First-principles data

According to revPBE+SOC, a two-dimensional (2D) nanosheet of molybdenum diselenide (MoSe2) has a lowest q = 0 optical phonon frequency ν_opt (minus sign if imaginary) of 160.0 cm-1.
According to GGA-PBE, gamma-molybdenum monocarbide (ε_[0001] = -1%, uniaxial) has a lowest q = 0 optical phonon frequency ν_opt (minus sign if imaginary) of 536.8 cm-1.
According to PET-OMat-S (machine-learned potential), Hf2GeSi3 (C2) has a lowest q = 0 optical phonon frequency ν_opt (minus sign if imaginary) of 108.6 cm-1.
At the r²SCAN level, KYS2 (R-3m) shows a lowest q = 0 optical phonon frequency ν_opt (minus sign if imaginary) of 107.2 cm-1, a mean clamped-ion dielectric constant of 4.421, a long-wavelength refractive index n∞ averaged over polarisation directions of 2.103 and an extraordinary minus ordinary refractive index of -0.244.
According to GGA-PBEsol, a two-dimensional (2D) nanosheet of tin(IV) sulfide (SnS2) (uniaxially strained by +2% along a shortest lattice vector) has a lowest q = 0 optical phonon frequency ν_opt (minus sign if imaginary) of 192.0 cm-1.
At the GGA-PBE level, Ga3AlN4 (P3m1) ([0001] axis strained by +2%, remaining dimensions unchanged) shows a lowest q = 0 optical phonon frequency ν_opt (minus sign if imaginary) of 107.9 cm-1, a mean clamped-ion dielectric constant of 5.660 and a long-wavelength refractive index n∞ averaged over polarisation directions of 2.379.
According to PET-OMat-S (machine-learned potential), gamma-zirconium monohydride (P42/mmc) (under an applied pressure of 3 GPa) has a lowest q = 0 optical phonon frequency ν_opt (minus sign if imaginary) of 157.7 cm-1.
According to MACE-MPA-0 (machine-learned potential), WNbMo2 (Fm-3m) has a lowest q = 0 optical phonon frequency ν_opt (minus sign if imaginary) of 174.2 cm-1.
At the AM05 level, boron subphosphide (B6P) (R-3m) (under an applied pressure of 1.5 GPa) shows a lowest q = 0 optical phonon frequency ν_opt (minus sign if imaginary) of 324.6 cm-1.
At the MACE-MPA-0 (machine-learned potential) level, PbZnTe2 (P-4m2) (on the lattice of CdZnTe2) shows a lowest q = 0 optical phonon frequency ν_opt (minus sign if imaginary) of -40.35 cm-1.
According to MACE-MPA-0 (machine-learned potential), Sr2ZrNbO6 (P4/mmm) has a lowest q = 0 optical phonon frequency ν_opt (minus sign if imaginary) of -80.52 cm-1.
At the r²SCAN level, SnGe (P63mc) shows a lowest q = 0 optical phonon frequency ν_opt (minus sign if imaginary) of 44.54 cm-1.
At the PBE+D3(BJ) level, 3R-molybdenum(IV) sulfide (under an applied pressure of 6 GPa) shows a lowest q = 0 optical phonon frequency ν_opt (minus sign if imaginary) of 299.9 cm-1.
At the GGA-PBEsol level, wurtzite cadmium selenide (-1.6% (0001) biaxial strain) shows a lowest q = 0 optical phonon frequency ν_opt (minus sign if imaginary) of 30.73 cm-1.
At the MACE-MPA-0 (machine-learned potential) level, Ca2ZrTiO6 (Fm-3m) shows a lowest q = 0 optical phonon frequency ν_opt (minus sign if imaginary) of -223.9 cm-1.
At the GGA-PBEsol level, TiNbN2 (P-6m2) shows a lowest q = 0 optical phonon frequency ν_opt (minus sign if imaginary) of 201.9 cm-1.
At the PET-OMat-S (machine-learned potential) level, CuCoNi2 (F-43m) shows a lowest q = 0 optical phonon frequency ν_opt (minus sign if imaginary) of 189.8 cm-1.
At the PET-OMat-S (machine-learned potential) level, bismuth chromite (BiCrO3) (R32) ([0001] axis strained by -3%, remaining dimensions unchanged) shows a lowest q = 0 optical phonon frequency ν_opt (minus sign if imaginary) of 101.6 cm-1.
At the PET-OMAD-S (machine-learned potential) level, GaAl5N6 (Pm) shows a lowest q = 0 optical phonon frequency ν_opt (minus sign if imaginary) of 150.0 cm-1.
At the CHGNet 0.3.0 (machine-learned potential) level, strontium hafnate (SrHfO3) (P4mm) (remark: doubtful) shows a lowest q = 0 optical phonon frequency ν_opt (minus sign if imaginary) of 24.54 cm-1.
At the GGA-PBEsol level, Ga2AlAsSb2 (P3m1) (+1.5% biaxial strain in the (0001) plane, other dimensions held) shows a lowest q = 0 optical phonon frequency ν_opt (minus sign if imaginary) of 41.89 cm-1.
According to GGA-PBE, NaBiSn2O6 (P4mm) (at the lattice parameters of NaBiTi2O6) has a lowest q = 0 optical phonon frequency ν_opt (minus sign if imaginary) of -76.29 cm-1, a mean clamped-ion dielectric constant of 4.798, a long-wavelength refractive index n∞ averaged over polarisation directions of 2.191 and an extraordinary minus ordinary refractive index of -0.043.
At the GGA-PBE level, Cu2GaAlO4 (P2/m) (at the lattice parameters of Cu2InAlO4) shows a lowest q = 0 optical phonon frequency ν_opt (minus sign if imaginary) of 61.62 cm-1.
According to PET-OMat-S (machine-learned potential), CdZnSe2 (P-4m2) has a lowest q = 0 optical phonon frequency ν_opt (minus sign if imaginary) of 53.39 cm-1.
According to EAM (force field), NiAl5 (R-3c) has a lowest q = 0 optical phonon frequency ν_opt (minus sign if imaginary) of 93.34 cm-1.
At the SevenNet-l3i5 (machine-learned potential) level, AlIn3O6 (Pm) shows a lowest q = 0 optical phonon frequency ν_opt (minus sign if imaginary) of 56.03 cm-1.
According to GGA-PBEsol, alpha-B (R-3m) (+1.2% shear strain between [1-100] and [0001]) has a lowest q = 0 optical phonon frequency ν_opt (minus sign if imaginary) of 489.0 cm-1, a mean clamped-ion dielectric constant of 9.542 and a long-wavelength refractive index n∞ averaged over polarisation directions of 3.089. When unstrained B (beta-rhombohedral, R-3m) is measured, the electronic permittivity is 8.4 (polycrystal, short-wavelength side of the 21 um absorption band). When unstrained B (β-B, R-3m) is measured, the refractive index is 3.2 (at 1000 nm).
According to GGA-PBEsol, GaAlS3 (R-3) has a lowest q = 0 optical phonon frequency ν_opt (minus sign if imaginary) of 85.63 cm-1.
At the LDA level, MgSc2C2 (P-6m2) (+1% (0001) biaxial strain) (remark: doubtful) shows a lowest q = 0 optical phonon frequency ν_opt (minus sign if imaginary) of 116.3 cm-1.
At the TPSS level, Ba2AgSb (Fm-3m) (+3% (001) biaxial strain) shows a lowest q = 0 optical phonon frequency ν_opt (minus sign if imaginary) of 49.50 cm-1.
According to PET-OMat-S (machine-learned potential), RbSnBr3 (Pm-3m) (at 2 GPa) has a lowest q = 0 optical phonon frequency ν_opt (minus sign if imaginary) of 10.76 cm-1.
At the SevenNet-l3i5+D3(BJ) (machine-learned potential) level, BiInSe2Te (R3m) shows a lowest q = 0 optical phonon frequency ν_opt (minus sign if imaginary) of 41.68 cm-1.